Relaxed structures from a DFT study of Nb on Y's site in YAl3N4 (Cm)

They can include metastable forms and reference structures, such as a clean host or a free molecule. Learned potentials proposed many of the starting structures, and made any amorphous part.

A periodic cell (Al54N72NbY17, atomic moments summing to 1.4 μB), relaxed in r2SCAN with forces of up to 0.14 eV/Å left:
144
Lattice="-6.4205 -3.2708 -10.0826 -5.9223 -11.4476 0.0128 -11.8446 6.5415 0.0256" pbc="T T T"
Y -18.272 -9.807 -10.053
Y -12.328 -8.233 -10.063
Y -18.252 -3.211 -10.052
Y -12.327 -11.604 -10.045
Y -18.244 0.16 -10.032
N -12.184 -13.304 -8.697
N -12.187 -9.899 -8.742
N -18.091 -8.164 -8.719
N -12.189 -6.574 -8.733
N -18.116 -4.874 -8.727
N -12.197 -3.284 -8.732
N -18.115 -1.544 -8.731
N -12.19 -0.006 -8.728
N -18.11 1.86 -8.685
N -15.437 -9.821 -8.598
N -21.308 -8.175 -8.567
N -9.528 -8.189 -8.616
N -15.442 -6.533 -8.601
N -21.38 -4.937 -8.585
N -9.516 -4.903 -8.62
N -15.453 -3.248 -8.605
N -9.513 -1.649 -8.62
N -15.46 0.038 -8.602
Al -10.488 -9.841 -7.991
Al -16.39 -8.177 -7.977
Al -10.484 -6.551 -7.99
Al -16.41 -4.89 -7.983
Al -10.493 -3.277 -7.987
Al -16.415 -1.597 -7.979
Al -10.481 -0.007 -7.989
Al -16.403 1.702 -7.96
Al -22.321 -6.602 -7.946
Al -13.664 -9.847 -7.626
Al -19.561 -8.172 -7.596
Al -13.673 -6.555 -7.624
Al -19.596 -4.898 -7.613
Al -7.752 -4.849 -7.616
Al -13.681 -3.271 -7.622
Al -7.749 -1.695 -7.615
Al -19.595 -1.605 -7.62
Al -13.678 0.006 -7.622
N -7.616 -6.506 -6.665
N -13.531 -11.487 -6.647
N -13.543 -8.201 -6.64
N -19.457 -6.531 -6.62
N -13.556 -4.916 -6.637
N -7.66 -3.272 -6.563
N -19.471 -3.25 -6.637
N -13.559 -1.632 -6.634
N -13.531 1.636 -6.631
N -11.046 -9.822 -6.117
N -16.957 -8.177 -6.105
N -11.047 -6.544 -6.118
N -16.973 -4.894 -6.114
N -11.07 -3.274 -6.123
N -16.971 -1.616 -6.11
N -5.113 -1.646 -6.112
N -11.042 -0.008 -6.117
N -16.962 1.652 -6.089
Al -11.926 -11.462 -5.605
Al -11.931 -8.185 -5.607
Al -17.847 -6.538 -5.601
Al -6.011 -6.52 -5.619
Al -11.946 -4.913 -5.607
Al -17.858 -3.253 -5.61
Al -6.022 -3.267 -5.58
Al -11.946 -1.635 -5.606
Al -11.925 1.632 -5.599
Y -9.113 -9.812 -5.035
Y -15.031 -8.17 -5.012
Y -20.947 -6.543 -4.998
Y -9.109 -6.525 -5.04
Y -15.052 -4.906 -5.017
Y -9.169 -3.267 -4.994
Y -15.049 -1.641 -5.011
Y -9.107 -0.01 -5.04
Y -15.028 1.633 -5.013
N -8.959 -11.443 -3.677
N -8.977 -8.168 -3.691
N -14.926 -6.532 -3.651
N -8.985 -4.912 -3.665
N -8.982 -1.622 -3.666
N -14.905 -0.005 -3.666
N -8.98 1.632 -3.687
N -14.89 3.267 -3.664
N -12.237 -8.174 -3.555
N -18.149 -6.546 -3.563
N -6.313 -6.53 -3.577
N -12.244 -4.908 -3.556
N -18.152 -3.259 -3.567
N -14.929 -3.282 -3.65
N -12.242 -1.645 -3.557
N -6.304 0.003 -3.567
N -12.232 1.625 -3.562
N -6.306 -3.263 -3.545
Al -19.088 -4.902 -2.957
Al -7.272 -8.162 -2.942
Al -13.212 -6.537 -2.925
Al -7.277 -4.9 -2.933
Al -13.215 -3.279 -2.925
Al -7.275 -1.63 -2.934
Al -13.2 -0.008 -2.926
Al -7.276 1.638 -2.943
Al -13.186 3.259 -2.923
Al -10.454 -8.177 -2.573
Al -16.412 -6.571 -2.552
Al -10.471 -4.915 -2.562
Al -4.527 -3.267 -2.579
Al -16.415 -3.24 -2.55
Al -10.47 -1.632 -2.564
Al -16.391 0.01 -2.558
Al -4.53 0.002 -2.591
Al -10.466 1.626 -2.574
N -10.303 -9.818 -1.587
N -10.347 -6.548 -1.576
N -4.412 -4.899 -1.596
N -10.345 -3.272 -1.584
N -16.275 -1.613 -1.567
N -4.378 -1.623 -1.597
N -10.338 -0.003 -1.584
N -10.35 3.248 -1.584
N -16.352 -4.906 -1.526
N -7.827 -8.158 -1.075
N -13.789 -6.525 -1.057
N -7.839 -4.903 -1.064
N -13.789 -3.284 -1.057
N -7.832 -1.631 -1.065
N -13.76 -0.01 -1.057
N -1.832 0.002 -1.1
N -7.833 1.645 -1.072
N -13.743 3.254 -1.056
Al -8.685 -9.8 -0.561
Al -8.723 -6.542 -0.554
Al -8.726 -3.269 -0.556
Al -2.761 -1.644 -0.571
Al -8.722 0.005 -0.558
Al -8.736 3.274 -0.558
Al -14.67 -4.903 -0.501
Al -14.658 -1.634 -0.542
Al -14.639 1.634 -0.545
Nb -17.793 -4.904 -0.092
Y -11.85 -3.255 0.024
Y -5.891 -1.655 0.007
Y -5.893 1.628 0.004

A periodic cell (Al54N72NbY17, charge -1, atomic moments summing to 0.7 μB), relaxed in r2SCAN:
144
Lattice="-6.4205 -3.2708 -10.0826 -5.9223 -11.4476 0.0128 -11.8446 6.5415 0.0256" pbc="T T T"
Y -12.343 -11.682 -10.063
Y -18.282 -9.809 -10.052
Y -12.327 -8.268 -10.065
Y -18.253 0.241 -10.05
N -12.188 -9.934 -8.752
N -12.157 -13.332 -8.664
N -18.073 -8.161 -8.728
N -12.184 -6.589 -8.74
N -18.105 -4.855 -8.741
N -12.19 -3.292 -8.735
N -18.111 -1.508 -8.743
N -12.178 -0.011 -8.73
N -18.082 1.891 -8.651
N -15.43 -9.822 -8.599
N -21.275 -8.174 -8.556
N -9.528 -8.197 -8.621
N -15.434 -6.53 -8.602
N -21.366 -4.94 -8.583
N -9.504 -4.908 -8.623
N -15.448 -3.241 -8.607
N -9.5 -1.653 -8.623
N -15.441 0.043 -8.597
Al -10.496 -9.858 -8.002
Al -16.378 -8.178 -7.981
Al -10.477 -6.557 -8
Al -16.404 -4.883 -7.989
Al -10.478 -3.282 -7.996
Al -16.42 -1.577 -7.988
Al -10.466 -0.014 -7.995
Al -16.402 1.722 -7.952
Al -22.322 -6.617 -7.939
Al -13.65 -9.859 -7.63
Al -19.545 -8.171 -7.602
Al -13.667 -6.556 -7.629
Al -19.588 -4.893 -7.625
Al -7.72 -4.838 -7.614
Al -13.676 -3.272 -7.627
Al -7.715 -1.708 -7.611
Al -19.584 -1.593 -7.633
Al -13.669 0.006 -7.624
N -7.609 -6.504 -6.661
N -19.459 -3.244 -6.656
N -13.522 -11.49 -6.638
N -13.542 -8.202 -6.645
N -19.434 -6.527 -6.637
N -13.559 -4.917 -6.636
N -13.554 -1.634 -6.633
N -13.509 1.638 -6.635
N -7.662 -3.274 -6.537
N -11.047 -9.82 -6.121
N -16.944 -8.179 -6.11
N -11.047 -6.545 -6.124
N -16.962 -4.89 -6.122
N -11.069 -3.278 -6.128
N -16.964 -1.612 -6.115
N -5.099 -1.645 -6.086
N -11.029 -0.016 -6.12
N -16.946 1.65 -6.063
Al -11.916 -11.464 -5.598
Al -11.931 -8.185 -5.613
Al -17.835 -6.538 -5.609
Al -11.948 -4.915 -5.612
Al -6.013 -3.269 -5.571
Al -17.854 -3.248 -5.621
Al -11.942 -1.638 -5.61
Al -17.848 0.024 -5.591
Al -11.908 1.627 -5.604
Y -9.108 -9.792 -5.06
Y -15.025 -8.171 -5.008
Y -20.924 -6.555 -5.013
Y -9.107 -6.517 -5.05
Y -15.055 -4.907 -5.006
Y -9.175 -3.265 -4.985
Y -15.051 -1.647 -5.01
Y -9.095 -0.008 -5.04
Y -15.008 1.626 -5.019
N -8.976 -11.436 -3.721
N -8.988 -8.157 -3.706
N -8.99 -4.913 -3.658
N -8.98 -1.619 -3.658
N -14.904 -0.01 -3.667
N -8.977 1.63 -3.687
N -14.892 3.259 -3.671
N -12.247 -8.17 -3.559
N -18.161 -6.55 -3.59
N -14.941 -6.533 -3.64
N -6.318 -6.524 -3.582
N -12.254 -4.907 -3.559
N -18.167 -3.251 -3.595
N -14.945 -3.282 -3.64
N -12.243 -1.65 -3.558
N -6.307 0.004 -3.562
N -12.227 1.617 -3.571
N -6.308 -3.263 -3.537
Al -7.282 -8.149 -2.952
Al -19.103 -4.899 -3
Al -13.224 -6.536 -2.917
Al -7.278 -4.895 -2.929
Al -13.229 -3.281 -2.919
Al -7.271 -1.63 -2.93
Al -13.2 -0.013 -2.925
Al -7.274 1.636 -2.941
Al -13.189 3.249 -2.927
Al -10.456 -8.169 -2.579
Al -10.478 -4.91 -2.56
Al -4.525 -3.27 -2.581
Al -10.47 -1.632 -2.56
Al -16.396 0.011 -2.558
Al -4.519 0.003 -2.6
Al -10.464 1.621 -2.573
Al -16.435 -6.573 -2.529
Al -16.441 -3.237 -2.53
N -10.298 -9.81 -1.602
N -10.36 -6.54 -1.575
N -4.419 -4.901 -1.599
N -10.347 -3.269 -1.579
N -16.276 -1.598 -1.568
N -4.369 -1.624 -1.608
N -10.333 -0.007 -1.583
N -10.345 3.229 -1.585
N -16.373 -4.906 -1.528
N -1.888 0.003 -1.181
N -7.843 -8.121 -1.099
N -13.8 -6.525 -1.054
N -7.842 -4.892 -1.062
N -13.8 -3.29 -1.055
N -7.824 -1.627 -1.058
N -13.756 -0.02 -1.059
N -7.821 1.643 -1.068
N -13.752 3.217 -1.075
Al -8.655 -9.789 -0.59
Al -8.726 -6.531 -0.559
Al -8.722 -3.263 -0.552
Al -2.728 -1.657 -0.599
Al -8.717 0.007 -0.555
Al -14.642 1.621 -0.552
Al -8.739 3.267 -0.554
Al -14.697 -4.905 -0.494
Al -14.666 -1.634 -0.541
Nb -6.041 -11.444 -0.195
Y -11.858 -3.241 0.022
Y -5.872 -1.671 0
Y -11.827 0.097 0.027
Y -5.874 1.622 -0.001

A periodic cell (Al54N72NbY17, charge +1, atomic moments summing to 0.7 μB), relaxed in r2SCAN:
144
Lattice="-6.4205 -3.2708 -10.0826 -5.9223 -11.4476 0.0128 -11.8446 6.5415 0.0256" pbc="T T T"
Y -12.33 -8.206 -10.068
Y -18.248 -3.242 -10.054
Y -12.335 -11.516 -10.047
Y -18.231 0.063 -10.042
N -12.123 -13.268 -8.76
N -18.189 1.828 -8.758
N -12.182 -9.859 -8.73
N -18.1 -8.173 -8.712
N -12.195 -6.562 -8.724
N -18.115 -4.89 -8.712
N -12.197 -3.273 -8.729
N -18.115 -1.588 -8.717
N -12.193 -0.006 -8.727
N -15.437 -9.819 -8.6
N -21.329 -8.184 -8.571
N -9.526 -8.185 -8.612
N -15.443 -6.54 -8.599
N -21.37 -4.921 -8.58
N -9.535 -4.911 -8.613
N -15.449 -3.261 -8.602
N -9.499 -1.648 -8.623
N -15.481 0.029 -8.611
Al -10.48 -9.822 -7.979
Al -16.396 -8.178 -7.972
Al -10.497 -6.556 -7.979
Al -16.406 -4.902 -7.974
Al -10.499 -3.275 -7.983
Al -16.41 -1.625 -7.971
Al -10.484 -0.001 -7.989
Al -16.408 1.68 -7.986
Al -22.263 -6.573 -7.94
Al -13.669 -9.825 -7.623
Al -19.562 -8.181 -7.583
Al -13.678 -6.549 -7.616
Al -19.589 -4.9 -7.596
Al -7.806 -4.869 -7.618
Al -13.68 -3.271 -7.619
Al -7.747 -1.675 -7.637
Al -19.604 -1.623 -7.613
Al -13.678 0.004 -7.616
N -13.515 -11.484 -6.672
N -7.62 -6.512 -6.675
N -13.551 -8.194 -6.624
N -19.472 -6.538 -6.605
N -13.555 -4.911 -6.628
N -19.475 -3.255 -6.616
N -7.64 -3.262 -6.617
N -13.561 -1.632 -6.633
N -13.541 1.63 -6.62
N -11.038 -9.817 -6.11
N -16.966 -8.178 -6.1
N -11.049 -6.547 -6.109
N -16.974 -4.9 -6.103
N -11.059 -3.272 -6.12
N -16.969 -1.625 -6.104
N -5.109 -1.642 -6.136
N -11.037 -0.008 -6.117
N -16.984 1.648 -6.143
Al -11.92 -11.454 -5.612
Al -11.933 -8.184 -5.595
Al -17.85 -6.541 -5.591
Al -11.942 -4.911 -5.601
Al -17.857 -3.261 -5.597
Al -6.017 -3.264 -5.607
Al -11.942 -1.635 -5.604
Al -17.859 0.01 -5.604
Al -11.927 1.628 -5.595
Y -9.096 0.003 -5.053
Y -9.112 -9.823 -5.009
Y -15.043 -8.157 -5
Y -9.111 -6.54 -5.036
Y -15.05 -4.898 -5.011
Y -9.145 -3.265 -5.012
Y -15.044 -1.644 -5.004
Y -15.055 1.635 -5.024
Y -15.033 4.91 -4.989
N -8.973 -8.174 -3.683
N -8.983 -4.911 -3.68
N -8.98 -1.618 -3.683
N -14.908 0.002 -3.669
N -8.977 1.635 -3.692
N -14.886 3.262 -3.664
N -8.937 -11.451 -3.632
N -14.924 -6.513 -3.631
N -6.308 -6.531 -3.584
N -12.242 -4.905 -3.553
N -14.93 -3.281 -3.632
N -6.299 -3.266 -3.569
N -12.246 -1.643 -3.558
N -6.295 -0.001 -3.572
N -12.226 1.627 -3.559
N -12.234 -8.175 -3.543
N -18.135 -6.546 -3.537
N -18.149 -3.265 -3.542
Al -7.269 -8.164 -2.942
Al -13.203 -6.53 -2.917
Al -19.066 -4.918 -2.923
Al -7.276 -4.902 -2.942
Al -13.208 -3.277 -2.917
Al -7.274 -1.632 -2.942
Al -13.199 -0.004 -2.929
Al -7.275 1.638 -2.945
Al -13.182 3.252 -2.923
Al -10.449 -8.182 -2.564
Al -10.466 -4.91 -2.569
Al -4.527 -3.269 -2.579
Al -10.467 -1.631 -2.574
Al -16.39 0.017 -2.558
Al -4.53 -0.005 -2.579
Al -10.462 1.624 -2.579
Al -16.405 -6.555 -2.539
Al -16.418 -3.223 -2.549
N -10.285 -9.831 -1.574
N -10.341 -6.548 -1.579
N -4.41 -4.896 -1.594
N -10.341 -3.269 -1.589
N -16.284 -1.607 -1.553
N -4.374 -1.631 -1.586
N -10.337 -0.001 -1.586
N -10.348 3.258 -1.586
N -16.374 -4.865 -1.465
N -7.821 -8.173 -1.073
N -7.837 -4.906 -1.073
N -7.829 -1.633 -1.073
N -13.758 -0.009 -1.058
N -7.834 1.642 -1.075
N -13.793 -6.522 -1.05
N -13.788 -3.28 -1.046
N -1.769 -0.05 -1.021
N -13.729 3.247 -1.046
Al -8.724 -6.541 -0.557
Al -8.724 -3.27 -0.561
Al -8.722 0 -0.56
Al -8.73 3.27 -0.563
Al -8.68 -9.814 -0.537
Al -14.656 -4.899 -0.493
Al -2.777 -1.678 -0.548
Al -14.654 -1.628 -0.539
Al -14.641 1.626 -0.54
Y -11.846 -6.538 0.026
Nb -17.752 -4.892 0.016
Y -11.838 -3.262 0.026
Y -5.899 -1.649 0.013
Y -5.897 1.63 0

A periodic cell (Al27N36NbY8, charge +2), relaxed in HSE06:
72
Lattice="0 -9.8123 0 9.1326 0 5.0285 -8.6343 -4.9061 5.0669" pbc="T T T"
N 0.125 -8.372 1.203
N 0.124 -1.439 1.205
N 0.148 -4.906 1.316
Al 1.899 -8.205 2.067
Al 1.855 -4.904 2.078
Al 1.9 -1.603 2.067
Al -1.383 -8.209 2.436
Al -1.348 -4.908 2.415
Al -1.383 -1.606 2.436
N -1.215 -9.813 3.416
N -1.199 -6.569 3.38
N 4.71 -4.907 3.421
N -1.198 -3.246 3.38
N 4.75 -8.189 3.462
N 4.75 -1.626 3.462
N 1.291 -8.181 3.889
N 1.291 -4.903 3.938
N 1.291 -1.626 3.889
N -4.634 -9.809 3.967
N -4.644 -6.52 3.992
N -4.643 -3.287 3.992
Al 0.4 -9.81 4.441
Al 0.413 -6.543 4.418
Al 0.413 -3.264 4.419
Al -5.521 -11.444 4.482
Al -5.522 -8.176 4.482
Al 6.332 -8.123 4.505
Al 6.323 -4.904 4.453
Al 6.331 -1.685 4.506
Al -5.505 -4.903 4.551
Y 3.209 -8.161 5.04
Y -2.679 -6.528 5.045
Y 3.213 -4.906 5.04
Y -2.678 -3.285 5.044
Y 3.209 -1.652 5.041
Y -8.617 -11.455 5.062
Y -2.702 -9.813 5.052
Y -8.617 -8.167 5.062
N -2.568 -11.464 6.381
N 3.337 -9.812 6.361
N -2.568 -8.162 6.381
N 3.32 -6.523 6.419
N -2.511 -4.907 6.438
N 3.32 -3.29 6.419
N -5.845 -11.466 6.519
N 0.1 -9.811 6.483
N -5.846 -8.154 6.518
N 6.011 -8.169 6.497
N 0.121 -6.544 6.505
N -5.776 -4.904 6.545
N 6.007 -4.904 6.494
N 0.121 -3.266 6.505
N 6.011 -1.64 6.495
Al -0.862 -11.44 7.129
Al 5.033 -9.811 7.125
Al -0.861 -8.181 7.129
Al 5.04 -6.521 7.143
Al -0.79 -4.904 7.102
Al 5.04 -3.288 7.143
Al 1.843 -13.043 7.502
Al -4.03 -11.458 7.512
Al 1.864 -9.814 7.482
Al -4.031 -8.169 7.512
Al 1.843 -6.585 7.502
Al -4.004 -4.908 7.533
N 1.984 -11.435 8.492
N 1.983 -8.192 8.492
N 1.863 -4.907 8.665
N -1.4 -11.436 9.012
N -1.4 -8.182 9.013
N -1.238 -4.902 9.132
Nb 0.483 -4.906 10.071

A periodic cell (Al27N36NbY8, charge +1, net moment 1 μB), relaxed in HSE06 with forces of up to 0.12 eV/Å left:
72
Lattice="0 -9.8123 0 9.1326 0 5.0285 -8.6343 -4.9061 5.0669" pbc="T T T"
Y 0.004 -6.583 0.007
N 0.179 -8.351 1.272
N 0.145 -4.911 1.307
N 0.077 -1.467 1.275
Al 1.892 -8.21 2.078
Al 1.849 -4.909 2.073
Al 1.851 -1.603 2.065
Al -1.348 -8.214 2.434
Al -1.341 -4.909 2.42
Al -1.388 -1.609 2.45
N -1.228 -9.808 3.447
N 4.746 -8.206 3.446
N -1.194 -6.566 3.388
N 4.711 -4.915 3.422
N -1.211 -3.261 3.401
N 4.744 -1.64 3.453
N 1.302 -8.182 3.926
N 1.289 -4.904 3.937
N 1.283 -1.628 3.91
N -4.643 -9.808 3.965
N -4.645 -6.522 3.978
N -4.652 -3.282 3.981
Al 0.413 -6.546 4.435
Al 0.401 -3.267 4.435
Al -5.532 -11.445 4.482
Al 0.395 -9.808 4.459
Al -5.528 -8.171 4.474
Al 6.356 -8.179 4.475
Al -5.533 -4.904 4.524
Al 6.33 -4.914 4.451
Al 6.35 -1.671 4.479
Y 3.227 -8.16 5.044
Y -2.683 -6.542 5.032
Y 3.212 -4.898 5.035
Y -2.696 -3.291 5.047
Y 3.211 -1.639 5.033
Y -2.719 -9.816 5.061
Y -8.61 -8.146 5.072
N -2.568 -11.469 6.384
N 3.336 -9.809 6.369
N -2.571 -8.167 6.387
N 3.331 -6.517 6.406
N -2.529 -4.922 6.415
N 3.322 -3.274 6.401
N -5.831 -11.464 6.525
N 0.097 -9.815 6.495
N -5.855 -8.158 6.512
N 6.023 -8.18 6.488
N 0.115 -6.547 6.497
N -5.786 -4.916 6.536
N 6.011 -4.906 6.494
N 0.107 -3.269 6.496
N 6.001 -1.64 6.5
Al -0.862 -11.45 7.13
Al 5.038 -9.814 7.122
Al -0.861 -8.185 7.133
Al 5.05 -6.525 7.129
Al -0.813 -4.919 7.12
Al 5.037 -3.279 7.134
Al 1.841 -13.049 7.496
Al -4.031 -11.467 7.514
Al 1.861 -9.81 7.489
Al -4.04 -8.173 7.511
Al 1.849 -6.559 7.5
Al -4.017 -4.925 7.517
N 1.974 -11.432 8.494
N 1.983 -8.179 8.482
N 1.877 -4.88 8.582
N -1.408 -11.454 9.008
N -1.396 -8.196 9.015
N -1.277 -4.942 9.072
Nb 0.513 -4.91 10.075

A periodic cell (Al27N36NbY8, net moment 2 μB), relaxed in HSE06:
72
Lattice="0 -9.8123 0 9.1326 0 5.0285 -8.6343 -4.9061 5.0669" pbc="T T T"
Y 0.012 -6.651 0.033
Y 0.012 -3.16 0.033
N 0.137 -8.382 1.349
N 0.135 -4.906 1.285
N 0.136 -1.431 1.351
Al 1.841 -8.235 2.096
Al 1.827 -4.905 2.07
Al 1.84 -1.576 2.096
Al -1.327 -4.908 2.423
Al -1.339 -11.397 2.461
Al -1.339 -8.231 2.46
N -1.199 -6.559 3.405
N 4.703 -4.909 3.433
N -1.2 -3.257 3.406
N -1.249 -9.814 3.512
N 4.741 -8.193 3.455
N 4.74 -1.625 3.455
N 1.282 -4.904 3.944
N 1.299 -11.436 3.972
N -4.652 -9.81 3.983
N 1.3 -8.185 3.972
N -4.652 -6.527 3.986
N -4.653 -3.281 3.986
Al -5.543 -11.449 4.491
Al 0.389 -9.811 4.499
Al -5.543 -8.172 4.491
Al 6.361 -8.165 4.469
Al 0.405 -6.549 4.451
Al -5.543 -4.905 4.532
Al 6.334 -4.905 4.461
Al 0.405 -3.261 4.452
Al 6.361 -1.646 4.47
Y -2.693 -6.542 5.034
Y 3.203 -4.907 5.043
Y -2.695 -3.274 5.034
Y -2.743 -9.813 5.098
Y 3.231 -8.172 5.055
Y 3.23 -1.64 5.056
N -2.577 -11.473 6.406
N 3.338 -9.813 6.393
N -2.578 -8.154 6.406
N 3.329 -6.53 6.408
N -2.55 -4.908 6.388
N 3.329 -3.284 6.407
N -5.851 -11.468 6.533
N 0.088 -9.812 6.526
N -5.851 -8.155 6.534
N 6.015 -8.181 6.507
N 0.099 -6.546 6.497
N 6.01 -4.905 6.507
N 0.1 -3.266 6.497
N 6.015 -1.63 6.507
N -5.772 -4.906 6.553
Al 5.044 -9.812 7.14
Al 5.046 -6.532 7.138
Al -0.838 -4.906 7.101
Al 5.046 -3.278 7.138
Al -0.868 -11.446 7.154
Al -0.869 -8.179 7.154
Al -4.051 -11.467 7.525
Al 1.857 -9.814 7.515
Al -4.052 -8.163 7.525
Al 1.842 -6.571 7.512
Al -4.02 -4.909 7.517
Al 1.842 -3.245 7.512
N 1.979 -11.439 8.497
N 1.978 -8.19 8.497
N 1.904 -4.907 8.539
N -1.412 -11.436 9.024
N -1.413 -8.186 9.024
N -1.341 -4.905 9.009
Nb 0.471 -4.907 9.961

A periodic cell (Al27N36NbY8, charge -1, net moment 1 μB), relaxed in HSE06:
72
Lattice="0 -9.8123 0 9.1326 0 5.0285 -8.6343 -4.9061 5.0669" pbc="T T T"
Y 0.006 -6.717 0.026
Y 0.006 -3.092 0.029
N 0.129 -4.905 1.255
N 0.162 -8.41 1.391
N 0.161 -1.405 1.394
Al 1.841 -8.252 2.108
Al 1.808 -4.906 2.052
Al 1.84 -1.557 2.109
Al -1.31 -4.908 2.407
Al -1.313 -11.386 2.465
Al -1.312 -8.243 2.464
N -1.192 -6.559 3.401
N 4.688 -4.909 3.44
N -1.196 -3.257 3.403
N -1.249 -9.814 3.54
N 4.751 -8.189 3.451
N 4.748 -1.63 3.454
N 1.279 -4.905 3.937
N 1.318 -11.437 4.001
N -4.647 -9.809 3.985
N 1.321 -8.185 4.001
N -4.658 -6.526 3.989
N -4.66 -3.282 3.99
Al 6.393 -8.155 4.445
Al 0.408 -3.257 4.45
Al 6.391 -1.656 4.449
Al -5.548 -11.447 4.496
Al 0.399 -9.811 4.513
Al -5.548 -8.174 4.497
Al 0.41 -6.553 4.45
Al -5.563 -4.905 4.545
Al 6.331 -4.905 4.461
Y -2.694 -6.553 5.02
Y -2.696 -3.263 5.02
Y -2.747 -9.813 5.108
Y 3.255 -8.172 5.064
Y 3.189 -4.909 5.053
Y 3.251 -1.638 5.066
N -2.581 -11.475 6.409
N 3.347 -9.811 6.4
N -2.581 -8.152 6.409
N 3.321 -6.53 6.42
N -2.558 -4.909 6.353
N 3.319 -3.284 6.419
N -5.845 -11.468 6.534
N 0.088 -9.812 6.53
N -5.847 -8.154 6.536
N 6.023 -8.182 6.51
N 0.089 -6.546 6.477
N 6.003 -4.905 6.515
N 0.093 -3.264 6.477
N 6.022 -1.63 6.511
N -5.743 -4.905 6.569
Al 5.055 -9.811 7.143
Al 5.043 -6.532 7.141
Al -0.847 -4.905 7.066
Al 5.04 -3.279 7.141
Al -0.871 -11.444 7.158
Al -0.871 -8.181 7.158
Al 1.823 -13.056 7.54
Al -4.057 -11.466 7.527
Al 1.859 -9.814 7.524
Al -4.058 -8.164 7.527
Al 1.825 -6.573 7.537
Al -4.003 -4.91 7.518
N 1.987 -11.427 8.498
N 1.986 -8.202 8.498
N 1.895 -4.91 8.534
N -1.392 -4.908 8.937
N -1.426 -11.409 9.013
N -1.426 -8.211 9.014
Nb 0.384 -4.907 9.883

A periodic cell (Al27N36NbY8, charge -2, net moment 2 μB), relaxed in HSE06:
72
Lattice="0 -9.8123 0 9.1326 0 5.0285 -8.6343 -4.9061 5.0669" pbc="T T T"
N 0.135 -4.908 1.279
N 0.102 -8.391 1.373
N 0.096 -1.42 1.365
Al 1.824 -4.905 2.081
Al 1.8 -1.494 2.146
Al 1.803 -8.311 2.152
Al -1.369 -4.907 2.386
Al -1.357 -11.394 2.479
N 2.885 -9.811 2.534
Al -1.356 -8.231 2.48
Al 4.727 -9.814 2.651
N -1.278 -6.524 3.401
N 4.755 -4.908 3.423
N -1.279 -3.289 3.401
N -1.307 -9.813 3.534
N 4.925 -8.117 3.518
N 4.922 -1.7 3.519
N -4.698 -9.807 3.918
N -4.663 -6.524 3.872
N -4.666 -3.282 3.868
N 1.135 -11.485 4.012
N 1.139 -8.132 4.016
N 1.259 -4.904 3.951
Al -5.737 -4.906 4.261
Al -5.559 -11.485 4.409
Al -5.559 -8.133 4.411
Al 0.325 -9.809 4.516
Al 6.48 -8.165 4.522
Al 0.326 -6.525 4.462
Al 6.394 -4.905 4.456
Al 0.325 -3.282 4.461
Al 6.479 -1.646 4.523
Y 3.185 -8.228 4.848
Y 3.182 -1.578 4.845
Nb -8.352 -4.898 4.925
Y -2.764 -6.517 5.042
Y 3.219 -4.906 5.011
Y -2.768 -3.3 5.041
Y -8.524 -11.583 5.093
Y -2.818 -9.813 5.076
Y -8.524 -8.047 5.098
N 3.34 -9.811 6.282
N 3.333 -6.609 6.279
N 3.329 -3.202 6.273
N -2.575 -11.467 6.374
N -2.575 -8.161 6.376
N 0.028 -6.566 6.447
N -2.561 -4.908 6.426
N 5.987 -4.905 6.437
N 0.029 -3.246 6.446
N -5.842 -11.487 6.549
N 0.072 -9.811 6.518
N 6.052 -8.191 6.507
N -5.845 -8.133 6.547
N 6.05 -1.618 6.509
Al 5.034 -3.236 7.05
Al -0.868 -11.44 7.135
Al 5.03 -9.81 7.07
Al -0.868 -8.183 7.136
Al 5.037 -6.572 7.052
Al -0.809 -4.905 7.149
Al 1.799 -6.608 7.345
Al 1.799 -3.205 7.346
Al 1.87 -9.812 7.431
Al -3.998 -11.469 7.542
Al -4.001 -8.159 7.542
N 1.797 -4.907 8.146
N 1.98 -11.432 8.404
N 1.978 -8.19 8.406
N -1.315 -11.42 9.03
N -1.314 -8.201 9.033
N -1.209 -4.907 9.051

A periodic cell (Al27N36NbY8, charge -4), relaxed in HSE06 with forces of up to 0.10 eV/Å left:
72
Lattice="0 -9.8123 0 9.1326 0 5.0285 -8.6343 -4.9061 5.0669" pbc="T T T"
N 0.161 -8.372 1.19
N 0.15 -4.894 1.169
N 0.161 -1.414 1.185
Al 1.831 -8.262 1.991
Al 1.811 -4.896 1.985
Al 1.831 -1.526 1.99
Al -1.315 -8.23 2.307
Al -1.35 -4.894 2.256
Al -1.316 -1.56 2.302
Al 4.524 -6.536 2.497
Al 4.522 -3.268 2.493
Al 4.669 -9.808 2.582
N -1.24 -6.543 3.188
N -1.242 -3.244 3.184
N -1.222 -9.802 3.41
N 4.658 -8.133 3.546
N 4.583 -4.9 3.515
N 4.661 -1.673 3.543
N 1.307 -8.197 3.846
N 1.273 -4.896 3.83
N 1.305 -1.594 3.845
N 7.134 -6.495 3.943
N 7.141 -3.297 3.939
N -4.55 -9.798 3.982
N -4.446 -13.041 4.081
N -4.447 -6.553 4.083
Al 0.353 -6.57 4.218
Al 0.351 -3.223 4.214
N 7.015 -9.801 4.304
Al 0.404 -9.801 4.388
Al -5.412 -8.161 4.548
Al 6.276 -8.114 4.547
Al 6.254 -4.895 4.46
Al 6.279 -1.678 4.542
Al -5.412 -11.437 4.553
Al -5.256 -4.894 4.743
Y 3.129 -11.494 5.118
Y -2.664 -9.814 5.064
Y 3.126 -8.101 5.123
Y -2.437 -6.532 5.131
Y -2.439 -3.28 5.132
Y 3.083 -4.89 5.155
N -0.212 -6.669 6
N -0.217 -3.145 5.992
N -2.658 -11.42 6.441
N 3.355 -9.799 6.359
N -2.66 -8.208 6.439
N -5.823 -11.455 6.524
N 0.115 -9.809 6.528
N -5.827 -8.147 6.52
N 5.958 -8.14 6.535
N 3.288 -6.488 6.539
N -2.498 -4.908 6.539
N 5.953 -4.892 6.473
N 3.287 -3.289 6.539
N 5.959 -1.645 6.53
N -5.653 -4.895 6.66
Al -0.535 -4.902 6.944
Al -0.889 -11.494 7.1
Al 5.06 -9.799 7.125
Al -0.891 -8.134 7.098
Al 5.057 -6.513 7.221
Al 5.057 -3.27 7.221
Al 1.945 -9.803 7.569
Al 1.922 -13.171 7.884
Al 1.914 -6.421 7.881
N 2.153 -8.224 8.544
N 2.155 -11.374 8.553
N 2.34 -4.889 8.897
Nb 0.32 -4.888 9.541
Y 0.5 -11.58 9.981
Y 0.508 -8.02 9.982
